Calculated properties

InGaZnO4 in a low-density amorphous state at 5.24 g/cm³, O atom (bonded to 1 In and 2 Ga; 2.92 Å from the defect) at an O vacancy holding one H (charge -1; as H on metal; the missing O was bonded to 2 Ga and 1 Zn; nearest metals Ga at 1.4 Å, Ga at 1.4 Å, Zn at 1.9 Å, Ga at 3.8 Å and In at 3.8 Å) | LAK on r2SCAN geometries (remark: such values missed their lab check; a learned potential made the glass; metals trap two of the electrons, and in HSE06 such forms are almost never as stable as charge +1) | quadrupole coupling C_Q of ¹⁷O 5.44 MHz